DFT results

According to PBEsol, In3As2Sb [Cmc21] has a Debye temperature ΘD from the average sound velocity of 217.4 K.
At the BEEF-vdW level, AgAl2CuTe4 [#82] shows a Debye temperature ΘD from the average sound velocity of 205.7 K.
According to r2SCAN, AsBrClPSr4 [#10] has a Debye temperature ΘD from the average sound velocity of 242.5 K.
According to SevenNet-l3i5 (machine-learned potential), HgMgS4Zn2 [#8] has a Debye temperature ΘD from the average sound velocity of 256.7 K.
At the HSE06 level, BrCl3Fr3K [#38] shows a Debye temperature ΘD from the average sound velocity of 112.9 K.
According to SevenNet-l3i5 (machine-learned potential), Fe3MnNi5Pd [#25] has a Debye temperature ΘD from the average sound velocity of 382.2 K.
At the PET-MAD-S 1.6 (machine-learned potential) level, Cd2P3Pb2Sb [#5] shows a Debye temperature ΘD from the average sound velocity of 191.9 K.
According to MACE-MPA-0 (machine-learned potential), Ca2ZnCdAs2 [P2/m] has a Debye temperature ΘD from the average sound velocity of 233.0 K.
According to PBEsol, YPt2Al [R-3m] has a Debye temperature ΘD from the average sound velocity of 247.8 K.
According to SevenNet-0 (machine-learned potential), Ga2InP2Sb [#44] has a Debye temperature ΘD from the average sound velocity of 232.0 K.
According to PBEsol, Cu5Ge [Cmmm] has a Debye temperature ΘD from the average sound velocity of 348.5 K.
At the PBEsol level, Cu4Y3Zn2 [#12] shows a Debye temperature ΘD from the average sound velocity of 239.9 K.
According to PBEsol, Hf2TaGe6 [C222] has a Debye temperature ΘD from the average sound velocity of 396.5 K.